Crystal, Symmetry, Functional, Remark, Formation energy [eV/atom], experiment
K₂MgSnS₄, No. 121, hybrid DFT (HSE06), doubtful: it includes the strain energy of another functional's geometry, -1.15, -
ZnRh2NiC, P4/mmm, DFT (PBEsol), -, -0.13, -
AlLaNi2As2, P-3m1, MS0, -, -0.81, -
MgZnHg₂O₄, No. 2, AM05, -, -1.20, -
CaTi2Ir2, I4/mmm, DFT (r2SCAN), -, -0.80, -
MgZnSc₄O₈, No. 160, vdW-DF-cx, doubtful: it includes the strain energy of another functional's geometry, -3.33, -
tetragonal SiS2, I-42d, DFT (r2SCAN), -, -0.76, SiS2 (Ibam): formation enthalpy = -250.6 kJ/mol (298 K)
Au₂CdSiTe₄, No. 82, DFT (r2SCAN), -, -0.15, -